Calculated properties

* Sn2Mg2Ba (space group P4/nmm), (106) surface plane, Mg3Sn termination above MgSn3: r²SCAN γ_surf 0.65 J/m²
* PdZr (space group Cmcm), (010) surface plane, Zr termination above Pd: r²SCAN γ_surf 1.62 J/m²